Computed values

## dissociative electron capture by gaseous SiH(OH)3 to give Si(OH)3 + H⁻
PBE0-D3(BJ)//ωB97X-D3(BJ) results
remark: not checked against measurements
thermochemical threshold energy at 0 K: 3.32 eV

## S + Pb system (two neutral atoms in free space), CM-frame energies, classical scattering off the repulsive wall of the lowest electronic state found
scalar-relativistic Hartree-Fock results
remark: not checked against measurements
momentum-transfer cross section (at 100 eV): 4.56 Å²
momentum-transfer cross section (at 300 eV): 2.78 Å²
momentum-transfer cross section (at 1000 eV): 1.49 Å²
momentum-transfer cross section (at 3000 eV): 0.755 Å²